At the r2SCAN meta-GGA level, an Ir7 Ni2 Rh3 W4(1 1 4) slab [P4̄m2] (no spin) shows a work function Φ of 5.23 eV.

According to r2SCAN meta-GGA, a H5 Zr3(0 1 0) slab [C2/m] has a work function Φ of 2.82 eV.

According to r2SCAN meta-GGA, the (100) surface of Ti2NbWC4 [I-4m2] has a work function Φ of 3.70 eV.

According to r2SCAN meta-GGA, the (20-1) surface of V3O [C2/m] has a work function Φ of 3.38 eV.

At the DFT (PBEsol) level, a Cu1 Pt5(1 1 6) slab [I4/mmm] shows a work function Φ of 5.63 eV.

According to r2SCAN meta-GGA, the (001) surface of VRh4Cu3 [C2/m] has a work function Φ of 4.69 eV.

At the r2SCAN meta-GGA level, the (21-30) surface of Zr3W2Si3C [P63/mcm] shows a work function Φ of 4.45 eV.

At the r2SCAN+rVV10 level, a La5 N4 O3 Sr2(1 1 2) slab [I4/mmm] shows a work function Φ of 2.09 eV.